Calculated properties

HSE06 gives Y on Si's site in 3C-SiC (F-43m) (remark: not checked against measurements) a spectral width of the emission at T = 300 K (e⁻ capture, initial q = 0) of 0.52 eV.

r²SCAN+rVV10 predicts that the reaction H* + H* → H2(g) (recombinative desorption) at two bonded surface atoms (Ga-H and N-H) on otherwise clean GaN(10-10), with one In atom in the nearest like top site that isn't bonded to the site (1.32 nm² cell) has a net charge of the reacting Ga atom from Bader analysis of the transition state of 1.63 e and a net charge of the reacting N atom from Bader analysis of the transition state of -1.60 e.

rev-vdW-DF2 predicts that the Rh(111) slab with a single Pt-for-Rh substitution at 2.2 Å depth (remark: this method missed its lab check on pure metals) has a reaction energy ΔE for host + Pt(s) → Pt-substituted host + Rh(s) of 0.01 eV and a segregation energy relative to the equivalent site 4.3 Å below the surface (negative if this site is favored) of 0.07 eV.

RPBE predicts that F at the (10-11)[1-210] symmetric tilt grain boundary of hcp Ru (one solute atom per 0.66 nm²) (remark: only its sign in r2SCAN was checked against measurements) has a Δ(2γ_int) per solute atom in the Rice-Wang model, solute at its most stable site on either fracture surface (negative = embrittling) of -4.39 eV.